First-principles data

Compound  Symmetry  Theory  Result
Au6 Ca2 La1  P6/mmm, #191  r2SCAN meta-GGA  Au-site V_zz 28.6 ×10²¹ V/m²; η of the EFG at Au 0.03; Au quadrupolar coupling constant C_Q (absolute value) 378 MHz; max. NQR freq. (Au) 189 MHz
Pd4Ag4Au  I4/mmm  r2SCAN meta-GGA  Au-site V_zz 6.26 ×10²¹ V/m²; η of the EFG at Au 0.00; Au quadrupolar coupling constant C_Q (absolute value) 82.8 MHz; max. NQR freq. (Au) 41.4 MHz
Sr3Au2In9  Immm  r2SCAN meta-GGA  Au-site V_zz -5.03 ×10²¹ V/m²; η of the EFG at Au 0.26; Au quadrupolar coupling constant C_Q (absolute value) 66.5 MHz; max. NQR freq. (Au) 33.6 MHz
Cs3 F8 Hg1 K3  R-3m, #166  r2SCAN meta-GGA  Hg-site V_zz 6.24 ×10²¹ V/m²; η of the EFG at Hg 0.00; Hg quadrupolar coupling constant C_Q (absolute value) 58.4 MHz; max. NQR freq. (Hg) 29.2 MHz
ThPt4Ge12  Im-3  r2SCAN meta-GGA  Pt-site V_zz 7.41 ×10²¹ V/m²; η of the EFG at Pt 0.00
Cr1 Hg1 Ir1 O6  C2, #5  r2SCAN meta-GGA  Hg-site V_zz -22.6 ×10²¹ V/m²; η of the EFG at Hg 0.21; Hg quadrupolar coupling constant C_Q (absolute value) 212 MHz; max. NQR freq. (Hg) 107 MHz
Au1 Ga2 Rh3  P4/mmm, #123  r2SCAN meta-GGA  Au-site V_zz 4.28 ×10²¹ V/m²; η of the EFG at Au 0.00; Au quadrupolar coupling constant C_Q (absolute value) 56.6 MHz; max. NQR freq. (Au) 28.3 MHz
Au1 Cu1 Pt1 Sc1  I-4m2, #119  r2SCAN meta-GGA  Au-site V_zz 11.4 ×10²¹ V/m²; η of the EFG at Au 0.00